Compound	Symmetry	Case	Method	Electron affinity (EA) [eV]
orthorhombic Ga$_{2}$STe$_{2}$(100)	Imm2	thickness t = 6.2 Å	r²SCAN	4.03